First-principles data

Ni3Se2(01-12)/β-W(110) stack | r2SCAN+rVV10 | work of separation: 3.93 J/m² | shortest distance across: 2.44 Å | contact potential: 0.761 eV
CaWO4(112)/Ca2V2O7(101) stack | r2SCAN+rVV10 | work of separation: 0.703 J/m² | shortest distance across: 2.34 Å | interface dipole: 0.771 eV
trigonal Mg3S4 in No. 164 | r2SCAN meta-GGA | electronic permittivity by r2SCAN: 5.08
In(110)/AlN(10-10) stack, fit 2 | r2SCAN+rVV10 | shortest distance across: 2.26 Å | interface dipole: 0.212 eV
Ti3AlC2(0001) on top of MgSiN2(010) | r2SCAN+rVV10 with HSE06 band edges (remark: this method failed a lab check: a barrier's change between two metals on one substrate) | electron barrier: 2.31 eV | hole barrier: 3.28 eV
cubic LaAlO3(110)/BiO2(100) stack | r2SCAN+rVV10 | work of separation: 0.765 J/m² | shortest distance across: 2.33 Å | interface dipole: 1.54 eV
orthorhombic TeO3 in No. 62 | r2SCAN+rVV10 | formation energy: -1.0 eV/atom [lab value: TeO3 (R-3c): formation enthalpy -348 kJ/mol (298 K)]
Ir4Zn2GaAl in P4/mmm, partner: Cu(111) | r2SCAN+rVV10 | work of adhesion to Cu(111) by r2SCAN+rVV10: 4.39 J/m² | wetting ratio with Cu(111) by r2SCAN+rVV10: 1.18
BaZrO3(110)/BaCeO3(001) interface | r2SCAN+rVV10 with HSE06 band edges | valence offset (film less substrate): -0.441 eV | conduction offset (film less substrate): 0.340 eV
Ti4Al2O in P-3m1, partner: Mg(0001), face: (0 0 1) | r2SCAN+rVV10 | work of adhesion to Mg(0001) by r2SCAN+rVV10: 2.43 J/m²
hexagonal MoTe2(0001)/cubic HfO2(111) interface | r2SCAN+rVV10 with HSE06 band edges | valence offset (film less substrate): 2.21 eV | conduction offset (film less substrate): -2.01 eV
Al(111) on top of MgF2(100) | r2SCAN+rVV10 with HSE06 band edges (remark: this method failed a lab check: a barrier's change between two metals on one substrate) | electron barrier: 2.13 eV | hole barrier: 7.50 eV